Relaxed structures from a DFT study of interstitial O near the interface of amorphous Hf0.5Zr0.5O2 on amorphous SiO2

They can include metastable forms and reference structures, such as a clean host or a free molecule. Learned potentials proposed many of the starting structures, and made any amorphous part.

A periodic cell (Hf20O151Si35Zr20, charge -1, net moment 1 μB), relaxed in HSE06:
226
Lattice="11 0 0 0 11 0 0 0 24.4819" pbc="T T T"
O 7.08 3.674 0.075
Hf 8.053 7.37 0.121
Si 8.048 2.351 0.18
Zr 3.288 10.728 0.286
O 0.769 8.647 0.452
O 1.222 3.28 0.57
O 7.084 1.194 0.847
O 9.367 2.789 1.047
Hf 4.335 7.574 0.96
Zr 10.631 4.683 1.143
O 6.257 7.999 1.236
O 1.564 0.228 1.338
O 8.774 5.786 1.289
Hf 10.799 10.233 1.273
O 9.056 8.712 1.422
Zr 7.346 10.12 1.515
O 3.959 0.845 1.91
O 3.464 9.257 1.917
O 9.14 0.177 2.01
Zr 2.229 2.118 2.117
O 0.596 5.943 2.377
O 4.165 3.301 2.466
O 3.388 6.684 2.505
Hf 5.664 1.912 2.683
O 7.404 2.906 2.799
Hf 7.807 4.9 2.949
O 5.889 10.821 2.929
O 0.25 9.054 2.974
O 0.287 1.671 3.053
Hf 9.326 1.952 3.135
O 9.822 4.164 3.143
Hf 1.676 7.601 3.346
O 5.859 5.426 3.429
O 7.654 9.25 3.361
O 1.745 3.648 3.454
Zr 9.383 8.275 3.518
Zr 3.857 4.955 3.645
Zr 3.709 10.458 3.566
O 2.6 1.07 4.002
O 8.247 6.644 3.982
O 8.297 0.643 4.418
Zr 0.292 5.025 4.418
O 2.773 8.789 4.541
O 5.423 1.746 4.639
O 10.938 7.117 4.606
O 2.177 6.009 4.681
O 7.702 4.36 4.927
Zr 6.737 10.175 4.897
Hf 1.151 2.099 5.042
O 10.005 2.493 5.218
O 4.742 10.218 5.224
O 3.88 3.914 5.38
Zr 6.599 6.251 5.385
O 6.174 8.235 5.372
O 9.352 9.003 5.446
O 4.56 6.305 5.642
O 0.329 0.281 5.651
O 1.247 3.971 5.888
O 10.048 5.345 6.146
Zr 9.29 0.501 6.159
Hf 4.22 8.387 6.215
Hf 4.481 2.213 6.341
Zr 8.743 3.799 6.542
Zr 9.982 7.373 6.507
O 2.469 1.69 6.667
Hf 2.783 5.239 6.666
O 7.425 10.681 6.752
O 7.959 7.071 7.001
O 7.17 5.169 7.086
Zr 1.056 10.196 7.148
O 8.379 1.934 7.2
O 2.978 9.841 7.195
O 0.62 8.191 7.298
O 4.968 0.585 7.504
O 3.146 7.091 7.531
O 5.94 2.868 7.63
O 10.037 10.479 7.811
O 3.44 3.759 8.01
O 5.128 8.75 7.973
O 1.232 5.579 8.06
O 0.138 2.946 8.205
Zr 6.826 0.971 8.289
Zr 1.926 2.286 8.62
O 8.872 4.196 8.619
O 5.436 5.769 8.724
O 1.3 0.31 8.791
Hf 7.635 5.962 8.942
Hf 4.006 10.476 8.931
Hf 1.733 7.388 9.047
O 9.662 6.576 9.113
Hf 5.151 3.865 9.315
Zr 10.808 4.637 9.254
Hf 4.823 7.501 9.511
O 3.574 1.469 9.599
O 3.13 8.786 9.637
O 6.043 10.474 9.63
O 8.49 1.051 9.679
O 0.408 8.856 9.825
Zr 10.274 10.712 9.802
O 6.897 7.615 9.881
O 6.071 2.17 10.171
O 6.958 4.524 10.241
O 3.244 6.328 10.214
O 1.452 3.582 10.42
Hf 8.096 2.861 10.594
O 0.777 6.145 10.568
O 9.047 9.31 10.717
Zr 10.25 7.571 10.933
O 9.893 3.739 10.991
Zr 7.044 9.398 11.008
O 10.965 0.979 11.087
O 4.031 3.833 11.064
O 5.061 8.459 11.417
Hf 4.253 1.792 11.545
O 3.905 10.758 11.464
Hf 2.489 5.145 11.591
Hf 0.304 2.672 11.961
O 8.794 6.595 11.955
Si 4.151 9.439 12.345
O 7.242 10.87 12.269
O 2.426 2.012 12.487
O 8.02 2.355 12.478
O 0.283 7.729 12.611
O 5.53 1.726 13.027
Si 7.062 1.22 13.126
O 0.949 4.404 13.117
O 7.172 8.216 13.074
O 2.862 8.781 13.076
O 3.408 5.916 13.2
Si 8.276 7.036 13.388
O 5.135 9.791 13.617
O 0.317 1.942 13.843
Si 1.848 1.499 13.945
O 1.975 10.931 14.102
O 7.613 5.846 14.249
Si 10.981 7.592 14.17
O 9.376 7.764 14.335
Si 6.12 8.697 14.26
Si 2.214 9.4 14.437
O 9.601 4.207 14.457
Si 4.281 6.067 14.531
Si 0.195 4.612 14.573
O 5.311 7.342 14.557
O 7.495 0.919 14.659
O 5.034 4.64 14.764
O 0.381 6.189 14.842
O 0.835 8.735 14.915
O 2.769 2.204 15.046
Si 8.332 4.813 15.271
O 7.051 9.39 15.393
O 3.236 9.291 15.682
Si 7.684 10.85 15.827
O 7.193 3.82 15.883
O 0.682 3.909 15.948
O 3.48 6.311 15.94
Si 5.58 3.914 16.105
O 9.23 10.887 16.344
O 4.936 2.453 16.401
Si 3.387 2.014 16.518
O 8.975 5.607 16.519
O 0.312 1.445 16.94
O 3.11 0.527 17.047
O 6.865 0.283 17.145
Si 3.343 9.948 17.142
Si 0.893 2.956 17.226
O 5.058 4.794 17.382
Si 4.25 6.209 17.363
Si 10.023 0.652 17.538
O 2.49 2.935 17.504
O 5.434 7.292 17.573
O 4.81 9.799 17.715
Si 8.942 5.745 18.111
O 2.401 9.135 18.165
O 9.156 1.793 18.323
Si 6.174 10.376 18.262
O 3.182 6.546 18.528
O 0.169 3.449 18.592
O 10.27 6.507 18.598
O 7.715 6.599 18.599
O 7.019 9.062 18.678
O 10.408 10.584 18.694
O 8.725 4.312 18.806
Si 6.475 7.543 18.778
Si 9.687 3.085 19.151
Si 2.625 7.918 19.215
O 5.963 0.27 19.572
O 1.225 7.596 19.864
Si 10.687 7.22 19.979
O 5.862 7.168 20.223
Si 9.909 10.201 20.19
O 9.879 8.592 20.293
O 3.616 8.411 20.41
O 8.432 10.771 20.5
Si 7.014 0.488 20.767
O 9.653 2.86 20.763
O 7.193 2.072 20.916
O 10.462 6.168 21.192
Si 4.701 7.561 21.27
O 10.927 10.881 21.257
Si 8.352 2.839 21.734
O 3.94 6.261 21.853
O 7.806 4.308 22.103
O 6.337 10.909 22.096
O 5.405 8.467 22.425
O 1.059 7.518 22.634
Si 0.452 0.307 22.719
O 1.015 1.845 22.715
Si 10.69 6.593 22.744
O 5.223 4.208 22.807
O 2.63 4.074 22.909
Si 3.896 5.119 23.021
O 1.752 10.259 23.041
O 8.573 2.048 23.139
Si 6.125 9.73 23.145
O 9.448 7.458 23.243
Si 6.714 4.616 23.269
Si 1.622 8.65 23.598
Si 1.979 2.782 23.652
O 6.796 6.15 23.666
O 10.876 5.37 23.784
O 7.501 9.356 23.916
O 10.449 10.982 23.908
O 3.189 8.572 23.999
O 3.078 1.765 24.27
O 3.95 5.892 24.43
O 5.227 10.289 24.375

A periodic cell (Hf20O151Si35Zr20, charge -1, net moment 1 μB), relaxed in HSE06:
226
Lattice="11 0 0 0 11 0 0 0 24.4819" pbc="T T T"
O 7.108 3.665 0.108
Hf 8.056 7.357 0.097
Si 8.068 2.324 0.182
Zr 3.293 10.679 0.296
O 0.779 8.617 0.453
O 1.237 3.257 0.567
O 7.095 1.161 0.807
Hf 4.347 7.541 0.956
O 9.386 2.758 1.051
Zr 10.643 4.653 1.128
O 8.777 5.756 1.245
O 6.266 7.979 1.23
O 1.56 0.194 1.331
Hf 10.795 10.2 1.269
O 9.068 8.684 1.399
Zr 7.353 10.101 1.507
O 3.984 0.782 1.91
O 3.499 9.235 1.928
O 9.142 0.153 2.02
Zr 2.251 2.067 2.099
O 4.136 3.241 2.398
O 0.573 5.92 2.363
O 3.363 6.656 2.479
Hf 5.669 1.875 2.659
O 7.427 2.824 2.791
Hf 7.781 4.834 2.85
O 5.971 10.823 2.937
O 0.236 9.036 2.968
O 0.306 1.689 3.051
O 9.793 4.148 3.132
Hf 9.343 1.923 3.155
O 5.805 5.333 3.302
Hf 1.69 7.611 3.345
O 7.659 9.165 3.337
O 1.794 3.647 3.437
Zr 9.385 8.181 3.475
Zr 3.755 4.886 3.566
Zr 3.792 10.434 3.588
O 8.198 6.555 3.896
O 2.614 1.025 3.993
Zr 0.242 5.034 4.413
O 8.379 0.591 4.47
O 2.814 8.789 4.519
O 5.352 1.743 4.601
O 2.138 5.997 4.649
O 10.948 7.117 4.57
O 7.566 4.289 4.879
Hf 1.175 2.122 5.013
Zr 6.928 10.044 4.974
O 10 2.547 5.227
Zr 6.495 6.139 5.224
O 4.926 10.078 5.175
O 3.886 3.954 5.361
O 9.257 8.913 5.407
O 4.496 6.346 5.535
O 0.338 0.326 5.618
O 6.382 8.108 5.584
O 1.225 3.994 5.874
O 9.99 5.404 6.119
Zr 9.332 0.653 6.239
Hf 4.307 8.36 6.24
Hf 4.497 2.253 6.317
Zr 8.622 3.921 6.521
Zr 10.07 7.451 6.537
O 2.49 1.719 6.631
Hf 2.758 5.277 6.631
O 7.535 10.71 6.825
O 7.344 5.564 6.962
O 3.07 9.837 7.067
Zr 1.179 10.299 7.103
O 8.332 2.045 7.219
O 0.696 8.305 7.266
O 4.976 0.61 7.464
O 3.169 7.088 7.543
O 5.93 2.938 7.609
O 8.536 7.759 7.841
O 10.233 10.686 7.859
O 3.411 3.824 7.996
O 1.157 5.66 8.004
O 5.145 8.767 8.005
O 0.184 2.917 8.24
Zr 6.799 1.005 8.312
Zr 2.002 2.325 8.629
O 8.84 4.231 8.608
O 5.451 5.778 8.68
O 1.755 0.267 8.766
Hf 7.613 6.022 8.923
Hf 3.919 10.538 8.882
Hf 1.717 7.416 9.055
Zr 10.812 4.629 9.243
O 9.671 6.514 9.247
Hf 5.147 3.883 9.327
Hf 4.798 7.509 9.515
O 3.72 1.638 9.598
O 3.106 8.817 9.598
O 6.007 10.527 9.645
O 8.497 1.044 9.685
O 0.362 8.861 9.837
Zr 10.182 10.686 9.851
O 6.823 7.58 9.994
O 6.135 2.209 10.146
O 3.227 6.343 10.201
O 6.949 4.564 10.251
O 1.485 3.604 10.418
Hf 8.098 2.908 10.566
O 0.786 6.158 10.578
O 8.998 9.293 10.768
O 0.072 0.971 10.973
O 9.922 3.738 10.964
Zr 10.243 7.572 10.995
Zr 6.978 9.417 11.01
O 4.054 3.885 11.109
O 4.998 8.513 11.416
O 3.845 10.82 11.473
Hf 4.253 1.839 11.574
Hf 2.481 5.168 11.6
Hf 0.321 2.66 11.923
O 8.815 6.599 12.049
Si 4.105 9.497 12.348
O 7.244 10.882 12.277
O 8.066 2.358 12.445
O 2.424 2.029 12.504
O 0.292 7.775 12.65
O 5.569 1.776 13.018
Si 7.094 1.246 13.112
O 0.928 4.402 13.091
O 7.141 8.235 13.098
O 2.834 8.82 13.091
O 3.376 5.963 13.205
Si 8.263 7.084 13.452
O 5.109 9.839 13.609
O 0.284 1.939 13.802
Si 1.816 1.509 13.95
O 1.913 10.942 14.124
Si 10.966 7.616 14.204
O 7.605 5.912 14.344
Si 6.082 8.739 14.265
O 9.558 4.204 14.398
O 9.367 7.837 14.379
Si 0.151 4.61 14.535
Si 4.247 6.106 14.535
Si 2.197 9.42 14.463
O 5.265 7.39 14.577
O 7.513 0.955 14.653
O 5.007 4.68 14.76
O 0.332 6.184 14.823
O 0.846 8.721 14.975
O 2.732 2.213 15.055
Si 8.326 4.801 15.276
O 7.014 9.436 15.398
O 3.24 9.344 15.69
Si 7.678 10.884 15.824
O 7.161 3.831 15.879
O 0.642 3.9 15.903
O 3.423 6.328 15.934
Si 5.549 3.948 16.101
O 9.225 10.905 16.344
O 4.892 2.493 16.408
Si 3.346 2.045 16.532
O 9.063 5.481 16.536
O 0.288 1.47 16.953
O 3.058 0.565 17.079
O 6.88 0.327 17.153
Si 0.851 2.992 17.211
Si 3.333 9.989 17.156
O 5.039 4.844 17.372
Si 4.179 6.227 17.363
Si 9.999 0.677 17.546
O 2.447 2.985 17.5
O 5.297 7.37 17.604
O 4.806 9.884 17.707
Si 8.908 5.741 18.105
O 2.416 9.139 18.171
O 9.13 1.827 18.321
Si 6.178 10.418 18.263
O 7.619 6.601 18.382
O 3.09 6.51 18.524
O 0.115 3.512 18.56
O 10.193 6.556 18.611
Si 6.429 7.563 18.735
O 6.993 9.078 18.67
O 10.38 10.606 18.702
O 8.675 4.355 18.891
Si 9.655 3.118 19.157
Si 2.6 7.909 19.212
O 5.97 0.304 19.577
O 1.184 7.648 19.858
Si 10.653 7.245 19.986
O 5.899 7.147 20.206
Si 9.895 10.216 20.201
O 9.839 8.608 20.316
O 3.623 8.356 20.398
O 8.428 10.799 20.52
Si 7.006 0.508 20.783
O 9.661 2.857 20.764
O 7.187 2.091 20.944
O 10.462 6.166 21.18
Si 4.726 7.523 21.251
O 10.937 10.875 21.255
Si 8.368 2.841 21.744
O 3.984 6.213 21.841
O 7.834 4.309 22.134
O 6.322 10.907 22.097
O 5.412 8.448 22.401
O 1.077 7.48 22.633
Si 0.463 0.28 22.721
O 1.036 1.814 22.719
Si 10.703 6.563 22.736
O 5.246 4.161 22.829
O 2.655 4.035 22.903
Si 3.92 5.08 23.018
O 1.758 10.223 23.038
O 8.597 2.042 23.14
Si 6.126 9.711 23.131
O 9.464 7.432 23.236
Si 6.729 4.596 23.291
Si 1.63 8.617 23.597
Si 1.997 2.752 23.656
O 6.779 6.135 23.672
O 10.887 5.332 23.763
O 7.505 9.335 23.895
O 10.453 10.954 23.903
O 3.196 8.538 24.005
O 3.085 1.732 24.293
O 3.959 5.862 24.422
O 5.229 10.255 24.367

A periodic cell (Hf20O151Si35Zr20, charge -2), relaxed in HSE06:
226
Lattice="11 0 0 0 11 0 0 0 24.4819" pbc="T T T"
O 7.099 3.713 0.059
Hf 8.093 7.395 0.128
Si 8.037 2.37 0.181
Zr 3.355 10.794 0.232
O 0.763 8.781 0.49
O 1.305 3.266 0.559
O 7.058 1.224 0.826
O 9.37 2.792 1.034
Hf 4.347 7.615 0.951
Zr 10.663 4.655 1.152
O 6.276 8.003 1.202
O 1.667 0.288 1.267
O 8.819 5.823 1.31
O 9.058 8.745 1.413
Hf 10.847 10.406 1.385
Zr 7.314 10.13 1.488
O 3.984 0.915 1.89
O 3.522 9.304 1.893
O 9.057 0.18 2.006
Zr 2.221 2.12 2.154
O 0.641 5.904 2.354
O 3.412 6.713 2.497
O 4.136 3.363 2.561
Hf 5.646 1.952 2.722
O 7.386 2.952 2.77
O 0.205 1.43 2.924
O 5.882 10.845 2.933
Hf 7.843 4.942 2.965
O 0.269 9.096 2.978
Hf 9.29 1.946 3.134
O 9.828 4.147 3.129
Hf 1.655 7.589 3.34
O 7.598 9.201 3.318
O 5.931 5.509 3.433
O 1.512 3.502 3.476
Zr 9.381 8.307 3.47
Zr 3.729 10.459 3.544
Zr 3.994 5.077 3.723
O 2.569 1.044 3.989
O 8.325 6.656 4.072
O 8.245 0.646 4.405
Zr 0.277 5.006 4.434
O 10.94 7.122 4.544
O 2.791 8.764 4.502
O 5.391 1.749 4.661
O 2.184 5.975 4.666
O 7.747 4.351 4.899
Zr 6.738 10.115 4.886
Hf 1.129 2.062 5.06
O 10.012 2.442 5.169
O 4.747 10.169 5.199
O 3.838 3.873 5.37
O 6.189 8.195 5.418
O 9.357 9.112 5.352
Zr 6.726 6.214 5.524
O 0.321 0.237 5.646
O 4.6 6.246 5.615
O 1.223 3.949 5.91
Zr 9.277 0.449 6.123
O 10.031 5.347 6.135
Hf 4.223 8.336 6.188
Hf 4.447 2.193 6.37
Zr 9.901 7.406 6.437
Zr 8.718 3.775 6.558
O 2.438 1.659 6.668
Hf 2.763 5.189 6.669
O 7.418 10.635 6.745
O 7.1 4.964 7.087
O 8.055 7.172 7.057
Zr 1.032 10.141 7.139
O 8.361 1.892 7.168
O 2.954 9.787 7.162
O 0.563 8.149 7.3
O 4.945 0.504 7.464
O 3.09 7.065 7.464
O 5.895 2.75 7.688
O 10.021 10.458 7.806
O 3.439 3.709 7.999
O 5.099 8.697 7.965
O 1.244 5.518 8.101
O 0.127 2.897 8.228
Zr 6.811 0.905 8.265
Zr 1.911 2.245 8.63
O 8.888 4.17 8.611
O 5.414 5.768 8.686
O 1.311 0.253 8.781
Hf 7.649 5.952 8.806
Hf 3.972 10.434 8.891
Hf 1.719 7.355 9.03
O 9.654 6.492 9.222
Hf 5.173 3.856 9.304
Zr 10.802 4.61 9.279
Hf 4.835 7.474 9.525
O 3.565 1.412 9.588
O 3.122 8.742 9.63
O 6.019 10.428 9.62
O 8.468 1.02 9.667
O 0.393 8.819 9.823
Zr 10.265 10.671 9.792
O 6.899 7.571 9.886
O 6.051 2.146 10.223
O 6.963 4.504 10.182
O 3.25 6.291 10.193
O 1.451 3.549 10.427
Hf 8.08 2.841 10.569
O 0.793 6.125 10.601
O 9.041 9.279 10.723
O 9.887 3.695 11
O 4.032 3.806 11.041
Zr 10.24 7.536 10.955
Zr 7.037 9.361 10.99
O 10.973 0.944 11.066
O 5.067 8.434 11.443
Hf 4.28 1.764 11.519
O 3.898 10.737 11.485
Hf 2.491 5.113 11.569
Hf 0.304 2.631 11.954
O 8.84 6.577 12.069
O 7.219 10.843 12.254
Si 4.16 9.426 12.361
O 2.436 1.995 12.479
O 8.008 2.33 12.461
O 0.286 7.785 12.63
O 5.52 1.701 13.044
Si 7.053 1.195 13.109
O 0.943 4.376 13.104
O 7.186 8.217 13.117
O 2.881 8.757 13.102
O 3.412 5.893 13.182
Si 8.305 7.066 13.473
O 5.137 9.789 13.637
O 0.325 1.902 13.838
Si 1.866 1.488 13.935
O 2.01 10.923 14.125
Si 10.997 7.614 14.184
Si 6.114 8.692 14.279
O 9.585 4.188 14.427
O 7.64 5.902 14.375
O 9.401 7.823 14.405
Si 0.18 4.604 14.543
Si 4.272 6.06 14.515
Si 2.247 9.391 14.457
O 7.507 0.892 14.643
O 5.296 7.337 14.563
O 5.042 4.644 14.766
O 0.366 6.181 14.81
O 2.767 2.222 15.039
O 0.88 8.717 14.959
Si 8.358 4.792 15.306
O 7.029 9.383 15.433
O 3.277 9.299 15.7
Si 7.667 10.85 15.836
O 7.191 3.827 15.917
O 0.668 3.905 15.921
O 3.444 6.298 15.912
Si 5.576 3.935 16.119
O 4.914 2.484 16.432
O 9.204 10.892 16.387
Si 3.364 2.037 16.517
O 9.102 5.477 16.563
O 3.072 0.549 17.039
O 0.281 1.464 16.96
O 6.832 0.315 17.136
Si 0.862 2.979 17.216
Si 3.329 9.975 17.152
Si 4.199 6.23 17.343
O 5.051 4.84 17.38
O 2.459 2.955 17.503
Si 9.992 0.68 17.568
O 5.33 7.363 17.57
O 4.773 9.863 17.778
Si 8.935 5.753 18.128
O 2.371 9.147 18.15
O 9.124 1.841 18.327
Si 6.161 10.417 18.273
O 7.643 6.613 18.387
O 3.11 6.54 18.499
O 0.13 3.501 18.569
O 10.212 6.572 18.649
Si 6.443 7.571 18.72
O 7.002 9.087 18.657
O 10.386 10.635 18.742
O 8.698 4.37 18.916
Si 9.667 3.122 19.17
Si 2.608 7.93 19.197
O 5.966 0.312 19.582
O 1.217 7.645 19.883
Si 10.682 7.262 20.023
O 5.901 7.169 20.189
Si 9.893 10.24 20.239
O 9.875 8.631 20.346
O 3.649 8.412 20.351
O 8.405 10.787 20.525
Si 7 0.529 20.787
O 9.671 2.855 20.773
O 7.196 2.111 20.916
O 10.506 6.191 21.221
Si 4.73 7.576 21.228
O 10.886 10.928 21.313
Si 8.364 2.86 21.741
O 3.964 6.282 21.811
O 7.838 4.338 22.093
O 6.311 10.956 22.112
O 5.418 8.501 22.375
O 1.026 1.896 22.702
O 1.086 7.545 22.701
Si 0.453 0.364 22.761
O 5.252 4.251 22.785
Si 10.732 6.604 22.779
O 2.656 4.115 22.884
Si 3.921 5.157 22.997
O 1.75 10.306 23.028
O 8.565 2.059 23.136
Si 6.158 9.734 23.129
Si 6.743 4.656 23.257
O 9.485 7.468 23.252
Si 2.043 2.796 23.618
O 6.833 6.188 23.641
Si 1.613 8.722 23.642
O 10.904 5.362 23.795
O 7.542 9.357 23.865
O 10.482 0.087 23.985
O 3.194 8.632 23.995
O 3.187 1.761 24.101
O 3.969 5.944 24.393
O 5.298 10.261 24.402

A periodic cell (Hf20O151Si35Zr20, charge -2), relaxed in HSE06:
226
Lattice="11 0 0 0 11 0 0 0 24.4819" pbc="T T T"
O 7.038 3.716 0.045
Si 7.983 2.398 0.198
Hf 8.042 7.361 0.191
Zr 3.359 10.8 0.228
O 1.225 3.278 0.552
O 0.783 8.799 0.559
O 7.013 1.296 0.926
Hf 4.325 7.613 0.92
O 9.295 2.82 1.08
Zr 10.595 4.638 1.189
O 6.245 7.996 1.206
O 1.692 0.279 1.267
O 9.034 8.743 1.419
Hf 10.843 10.464 1.426
O 8.696 5.867 1.542
Zr 7.282 10.122 1.498
O 4.015 0.931 1.881
O 3.529 9.319 1.871
O 9.005 0.176 1.987
Zr 2.24 2.118 2.098
O 0.64 5.875 2.309
O 3.427 6.718 2.472
O 4.17 3.399 2.561
O 0.152 1.373 2.832
Hf 5.669 1.984 2.759
O 5.885 10.848 2.946
O 7.388 3.045 2.99
O 0.226 9.134 3.001
Hf 9.26 1.922 3.133
O 9.808 4.132 3.233
Hf 7.887 5.013 3.298
Hf 1.653 7.623 3.286
O 7.544 9.131 3.314
O 1.498 3.447 3.444
Zr 9.358 8.299 3.442
Zr 3.756 10.474 3.524
Zr 4.008 5.095 3.735
O 5.971 5.54 3.68
O 2.547 1.023 3.922
O 8.236 0.62 4.377
Zr 0.36 4.99 4.394
O 8.408 6.683 4.375
O 2.8 8.765 4.449
O 10.961 7.122 4.457
O 2.191 5.991 4.607
O 5.38 1.743 4.68
Zr 6.742 10.099 4.894
Hf 1.194 2.02 5.065
O 10.042 2.376 5.197
O 4.757 10.157 5.198
O 9.32 9.104 5.349
O 3.879 3.922 5.374
O 7.632 4.453 5.455
O 6.199 8.152 5.533
O 0.345 0.208 5.64
O 4.452 6.318 5.638
O 1.28 3.927 5.865
Zr 6.507 6.217 5.853
Zr 9.254 0.415 6.122
O 10.148 5.299 6.056
Hf 4.166 8.395 6.198
Zr 9.841 7.303 6.269
Hf 4.567 2.271 6.452
O 2.498 1.721 6.631
Zr 9.008 3.613 6.663
Hf 2.755 5.201 6.66
O 7.416 10.598 6.703
O 8.082 6.813 7.13
O 2.878 9.73 7.106
O 8.318 1.841 7.159
O 0.455 8.119 7.192
Zr 0.951 10.137 7.182
O 4.978 0.607 7.578
O 3.146 7.057 7.551
O 5.868 3.125 7.659
O 10.095 10.673 7.867
O 3.366 3.782 8.017
O 1.18 5.567 8.018
O 5.068 8.852 7.965
O 0.045 3 8.102
O 5.824 5.898 8.086
Zr 6.885 0.63 8.502
O 8.793 4.296 8.545
Zr 1.891 2.26 8.585
O 1.637 0.234 8.714
Hf 1.58 7.429 8.876
Hf 3.774 10.51 8.899
Hf 7.753 6.112 9.036
Hf 5.097 4.033 9.335
Zr 10.824 4.635 9.297
O 7.934 10.047 9.27
O 9.758 6.504 9.377
Hf 4.81 7.477 9.389
O 3.531 1.542 9.559
O 3.059 8.611 9.624
O 8.47 1.405 9.71
O 0.275 8.877 9.704
O 6.831 7.597 9.937
Zr 9.856 10.619 9.889
O 5.635 10.661 9.913
O 3.793 5.838 10.035
O 6 2.323 10.193
O 6.835 4.739 10.236
O 1.423 3.565 10.351
O 1.084 6.231 10.522
Hf 7.957 3.034 10.663
O 10.89 0.957 10.908
O 9.881 3.749 10.97
Zr 7.016 9.431 10.965
Zr 10.38 7.597 11.092
O 4.004 3.673 11.172
O 9.175 9.199 11.23
O 4.982 8.423 11.325
Hf 4.283 1.661 11.463
Hf 2.604 5.069 11.525
O 3.596 10.682 11.488
Hf 0.289 2.577 11.886
O 8.92 6.497 12.028
O 7.362 10.934 12.199
Si 4.08 9.382 12.278
O 2.378 1.918 12.424
O 7.917 2.47 12.534
O 0.466 7.593 12.723
O 5.494 1.599 13.021
O 7.211 8.173 13.035
Si 7.058 1.222 13.107
O 0.93 4.325 13.09
O 3.414 5.9 13.143
O 2.905 8.675 13.154
Si 8.339 7.032 13.402
O 5.178 9.769 13.462
O 0.269 1.832 13.759
Si 1.81 1.403 13.872
O 1.91 10.836 14.112
Si 6.124 8.677 14.165
O 7.638 5.889 14.31
Si 0.05 7.505 14.257
O 9.447 7.767 14.345
O 9.562 4.165 14.446
Si 0.171 4.521 14.534
Si 4.276 6.073 14.476
O 5.298 7.343 14.492
Si 2.249 9.332 14.48
O 7.514 0.902 14.639
O 5.029 4.65 14.727
O 0.368 6.078 14.914
O 2.713 2.114 14.999
O 0.918 8.617 15.036
Si 8.33 4.8 15.285
O 7.013 9.371 15.336
O 3.312 9.307 15.702
Si 7.627 10.824 15.801
O 0.621 3.775 15.903
O 7.167 3.826 15.889
O 3.473 6.328 15.887
Si 5.551 3.92 16.073
O 4.891 2.465 16.343
O 9.142 10.83 16.413
Si 3.354 1.992 16.463
O 8.998 5.542 16.558
O 0.268 1.359 16.968
O 6.724 0.258 17.07
O 3.142 0.521 17.063
Si 0.848 2.879 17.206
Si 3.327 9.942 17.173
O 5.01 4.794 17.35
Si 4.242 6.229 17.31
O 2.448 2.896 17.462
O 5.459 7.279 17.503
Si 9.969 0.596 17.577
O 4.734 9.741 17.877
Si 8.932 5.708 18.144
O 2.311 9.143 18.145
Si 6.14 10.361 18.253
O 9.111 1.75 18.357
O 3.188 6.594 18.481
O 0.133 3.396 18.574
O 7.701 6.578 18.602
O 7.041 9.063 18.608
O 10.249 6.467 18.666
Si 6.474 7.55 18.726
O 10.376 10.551 18.747
O 8.701 4.282 18.853
Si 9.662 3.046 19.168
Si 2.596 7.937 19.195
O 5.987 0.273 19.557
O 1.23 7.554 19.888
Si 10.69 7.191 20.033
O 5.833 7.227 20.173
Si 9.891 10.176 20.249
O 3.585 8.455 20.384
O 9.892 8.568 20.355
O 8.403 10.72 20.545
Si 7.004 0.477 20.775
O 9.649 2.829 20.784
O 7.191 2.059 20.924
Si 4.675 7.601 21.229
O 10.488 6.161 21.265
O 10.87 10.889 21.325
Si 8.339 2.833 21.75
O 3.913 6.292 21.791
O 7.796 4.31 22.081
O 6.298 10.912 22.096
O 5.381 8.478 22.408
O 1.011 1.885 22.692
Si 0.433 0.353 22.767
O 5.208 4.261 22.751
Si 10.663 6.61 22.818
O 1.026 7.54 22.766
O 2.602 4.128 22.876
Si 3.877 5.164 22.972
O 1.73 10.303 23.046
Si 6.147 9.711 23.134
O 8.529 2.055 23.168
Si 6.698 4.65 23.237
O 9.419 7.473 23.287
Si 1.987 2.816 23.621
O 6.818 6.176 23.64
Si 1.584 8.726 23.679
O 10.775 5.367 23.852
O 7.521 9.335 23.89
O 10.476 0.098 24.006
O 3.177 8.64 23.985
O 3.133 1.817 24.176
O 3.937 5.943 24.371
O 5.305 10.281 24.404
